Simulation summary

At the DFT (r2SCAN) level, Pr2Pd2O7 [Fd-3m] shows a volume of 12.9 Å³/atom. According to DFT (r2SCAN), Sr2Sc7Hf2In3C3O2 [P4mm] has a volume of 19.5 Å³/atom.